- zinc-blende InSb (space group F-43m), neutral Sb-on-In antisite, 32-atom cell: PBE (remark: doubtful: the moment doesn't fit the electron count, so bands are partly filled on this k-mesh) net spin magnetization integrated over the cell 0.749 μ_B, maximum spin magnetic moment on a single atom 0.057 μ_B
- rhombohedral LiGaTe2 (lithium gallium telluride) (space group R3m), (11-20) facet, thickness t = 19.8 Å: LDA (remark: doubtful: it includes the strain energy of another functional's geometry) surface energy per unit area 0.2 J/m²
- In2GaP3 (space group I-4m2), (100) surface, 8.1 Å film: LDA calculated E_g^dir 1.197 eV
- 1T-HfS2 (space group P-3m1), two-dimensional (2D) nanosheet, 2-layer: PBE electron band mass 0.45 m_0
- GeSb2Se2Te2, sheet: PBE (remark: doubtful) E_vac − E_VBM 5.8 eV
- LuTiN2 (space group P4/mmm), (110) surface, 8.9 Å film: PBEsol surface energy per unit area 1.1 J/m²
- HfWO5 (space group Pmma), neutral Hf-on-W antisite, 28-atom cell, from the pure elements: r2SCAN (remark: doubtful: it includes the strain energy of another functional's geometry) defect formation enthalpy ΔH_f -0.4 eV
- rhombohedral In4NAs3 (space group R3m), (11-20) facet, thickness t = 6.1 Å: r2SCAN E_vac − E_VBM 5.1 eV
- PtNiGa2 (space group P4/mmm), (110) surface, 6.4 Å film: PBE (remark: doubtful) electronic density of states near the Fermi level (within about 0.2 eV) 0.549 states/eV per atom
- TaRu3 (space group Pm-3m), (111) surface, 6.7 Å film: PBEsol surface energy per unit area 2.7 J/m²
- trigonal Ag2Cr3Se5STe (space group P31m): MACE-MPA-0 (machine-learned potential) cell volume per atom 20 Å³/atom
- trigonal ordered W0.5Mo0.5S0.5Se1.5 (space group P3m1), Te substitutional on Se (site 1 of 3), 1 in every 12 substituted: vdW-DF2 (remark: doubtful: it includes the strain energy of another functional's geometry) substitution energy E_sub 0.9 eV
- alpha-GeTe, Sb substitutional on Te, doped at 1 in 16, biaxially strained by +1% in the (0001) plane: PET-MAD-S 1.6 (machine-learned potential) substitution energy E_sub 0.6 eV
- tetragonal GaSb (gallium antimonide) (space group I-4m2), (100) facet, thickness t = 16.3 Å: LDA (remark: doubtful) electronic density of states near the Fermi level (within about 0.2 eV) 0.426 states/eV per atom
- orthorhombic ordered Zn0.75Cd0.25S0.75Se0.25 (space group Amm2): MACE-MPA-0 (machine-learned potential) arithmetic mean of the Voigt and Reuss shear moduli 24.89 GPa, E_VRH 65.40 GPa, max. Γ phonon freq. (computed cell) 292.1 1/cm, mixing energy relative to Zn4S3Se and Cd4S3Se in the Amm2 structure 34.04 meV per atom, polycrystalline Poisson's ratio ν (Hill average) 0.314, longitudinal acoustic velocity (polycrystalline average) 4.534 km s⁻¹
- rhombohedral Mg4AlSb (magnesium aluminum antimonide) (space group R-3m), (11-20) facet, thickness t = 7.0 Å: PBEsol surface energy per unit area 0.7 J/m²
- triclinic ordered Ga0.5Al0.5P (space group P1), Ge substitutional on Ga (site 1 of 4), 1 in every 8 substituted: PBE (remark: doubtful: it includes the strain energy of another functional's geometry) substitution energy E_sub 1.5 eV
- PtAs2 (space group C2/m), (001) surface, 11.0 Å film: PBEsol electronic density of states near the Fermi level (within about 0.2 eV) 0.422 states/eV per atom
- rock-salt PbTe (space group Fm-3m), (001) surface, 9.6 Å film: r2SCAN (remark: doubtful: it includes the strain energy of another functional's geometry) surface energy per unit area 0.3 J/m²
- tetragonal AuTl2 intermetallic (space group I4/mcm), (101) facet, thickness t = 4.4 Å: PBE (remark: doubtful: it includes the strain energy of another functional's geometry) surface energy per unit area 0.4 J/m²
- monoclinic PdNi intermetallic (space group C2/m): MEAM (force field) lowest q = 0 optical phonon frequency ν_opt (minus sign if imaginary) 118.3 1/cm
- orthorhombic PtNi3Al4 intermetallic (space group Cmmm): PET-OMat-S (machine-learned potential) cell volume per atom 13 Å³/atom
- monoclinic Co4Pt2Ni intermetallic (space group C2/m): EAM (force field) lowest q = 0 optical phonon frequency ν_opt (minus sign if imaginary) 78.08 1/cm
- hübnerite (MnWO4), (001) facet, thickness t = 7.5 Å: PBE+U net spin moment 0.8 Bohr magnetons per atom